Calculated properties

compound; case; functional; remark; result
fcc Cu Σ5 (001) twist grain boundary containing Sc; Γ = 1/0.64 atoms/nm²; r2SCAN meta-GGA; "this method missed its lab check; may depend strongly on the coverage"; segregation energy from a substitutional site in bulk Cu (negative if bound) (most stable site) -0.70 eV
Y at the coincidence interface of Cu(111) with Ru(0001); substituting for Cu 3.2 Å from the interface plane, one solute atom per 0.72 nm², matched at 13:12 surface cells, rotated by 16.1°, Ru strained by -2.7% and -2.7%; r2SCAN meta-GGA; "not checked against measurements; an idealized interface, with no sites tried inside the Ru"; segregation energy from a substitutional site in bulk Cu (negative if bound) -0.14 eV
Re at the metal/ceramic-type coincidence boundary joining Cu(111) to the Si-terminated (111) face of 3C-SiC; A = 0.72 nm² per solute, coincidence lattice of 13:9 surface meshes, azimuthal rotation 13.9°, SiC strained by -1.4% and -1.4%; RPBE; "not checked against measurements; an idealized interface, with no sites tried inside the SiC"; segregation energy from a substitutional site in bulk Cu (negative if bound) (most stable site) -1.02 eV
interfacial Ni at coincident Cu(111)/w-AlN(000-1) (N-terminated); A = 0.72 nm² per solute, coincidence lattice of 13:9 surface meshes, azimuthal rotation 13.9°, AlN strained by -2.2% and -2.2%; RPBE; "not checked against measurements; an idealized interface, with no sites tried inside the AlN; the cell's two interfaces act on each other across the thin layer"; segregation energy from a substitutional site in bulk Cu (negative if bound) (most stable site) -0.04 eV
Nb at the Cu(111)/TiN(111) coincidence interface with Ti-terminated TiN; most stable interstitial site, one solute atom per 0.66 nm², matched at 4:3 surface cells, rotated by 30°, TiN strained by -2.4% and -2.4%; r2SCAN meta-GGA; "not checked against measurements; an idealized interface, with no sites tried inside the TiN"; segregation energy from a substitutional site in bulk Cu (negative if bound) 0.84 eV